Crystal, System, Functional, Calculated band gap [eV]
In₆Se₅S, "two-dimensional crystal, uniaxially strained by +1% along a shortest lattice vector", DFT-r2SCAN, 1.9